Simulation summary

r2SCAN gives Tb2Au2Sn in P4/mbm a V_zz(Au) of -12.9 ×10²¹ V/m², an EFG asymmetry parameter η at the Au site of 0.68, a magnitude of e²qQ/h at the Au site of 171 MHz and a highest zero-field quadrupole resonance frequency of the Au nuclei of 91.7 MHz.